MACE-MPA-0 (machine-learned potential) run on TiAuZn2 (P4/mmm, tetragonal) finished: elastic stiffness constant C44 = 73.97 GPa, isotropic Poisson ratio (VRH) = 0.328, polycrystalline P-wave velocity = 4.292 km s⁻¹, transverse acoustic velocity v_T in polycrystalline form = 2.173 km s⁻¹, Debye temperature from elastic wave velocities = 287.8 K
r2SCAN run on Pb3O4 (Pbam) finished: calculated band gap = 1.3 eV [expt.: Pb3O4 (P42/mbc): band gap = 2.1 eV (n-type)]
HSE06 run on Li2Lu2Pd2PbSi (R3m, rhombohedral) finished: calculated E_g (direct) = 1.039 eV, m_h* (harmonic average over directions) = 0.179 m₀
HISS run on CS2 (P42/mnm, tetragonal), at 1 GPa finished: electron effective mass = 0.84 m₀
TM run on PbReF6 (R-3m, rhombohedral) finished: electron effective mass = 2.04 m₀
LDA run on 1:2 ordered perovskite Ba3MgTa2O9 finished: electron effective mass = 0.68 m₀
PET-OMat-S (machine-learned potential) run on Hf2Co4MgZn (Amm2, orthorhombic) finished: ΔH_f = -0.3 eV per atom
PBEsol run on LaTaN2O (Fmmm), started as C2/m finished: cell volume per atom = 13 Å^3/atom
PBEsol run on cubic CaSiO3 perovskite finished: m_h* (harmonic average over directions) = 0.862 m₀
HSE06 run on Mg3ZnAl2P2N8 (P1) finished: electron effective mass = 0.38 m₀
MACE-MPA-0 (machine-learned potential) run on Nb2Cr3Fe (R-3m, rhombohedral) finished: incompressibility = 181 GPa
PBEsol run on CuAu-ordered In0.5Ga0.5P, -1.2% biaxial strain in the (001) plane finished: cell volume per atom = 22 Å^3/atom